CaH2O2, 2D form, +3% biaxial strain in its plane; GGA-PBE; height between the outermost atoms 4.143 Å; shortest distance from Ca to its first shell of neighbours 2.423 Å; longest distance from Ca to its first shell of neighbours 2.423 Å
GaS, sheet, +1.5% uniaxial strain in its plane, at right angles to a shortest lattice vector; GGA-PBEsol; height between the outermost atoms 4.596 Å; longest distance from Ga to its first shell of neighbours 2.435 Å; transverse strain in the plane -0.348 %